Computed values

PBEsol gives the (11-20) face of ordered CdS0.75Te0.25 in R-3m (7.8 Å thick film) a surface formation energy of 0.5 J m-2.
LDA gives the (11-20) surface of In2Bi in P-6m2 (5.4 Å film) (remark: doubtful: it includes the strain energy of another functional's geometry) a surface formation energy of 0.4 J m-2.
PET-OMat-S (machine-learned potential) predicts that the (010) face of ordered Si0.5Ge0.25Sn0.25 in Cm (10.3 Å thick film) has a surface formation energy of 0.5 J m-2.
PBE gives the (111) face of MoCo3 in Pm-3m (4.1 Å thick film) (remark: doubtful: it includes the strain energy of another functional's geometry) a surface formation energy of 2.4 J m-2.
PBEsol gives the (11-20) face of ordered Ge2.5Si0.5C in P3m1 (5.4 Å thick film) a surface formation energy of 0.7 J m-2.
PBEsol gives the (001) face of TiIrSi2 in P21/m (12.0 Å thick film) a surface formation energy of 2.1 J m-2.
PW91 gives the (100) face of zirconia in Pca21 (5.3 Å thick film) (remark: doubtful: it includes the strain energy of another functional's geometry) a surface formation energy of 1.0 J m-2. In the lab, ZrO2 (monoclinic, P21/c) shows a mean surface energy of 2.9 J/m² (surface enthalpy, hydrated surface, averaged over facets, calorimetry on nanoparticles).
MACE-MPA-0 (machine-learned potential) gives the (110) face of IrNiSi2 in Pmm2 (8.9 Å thick film) a surface formation energy of 1.1 J m-2.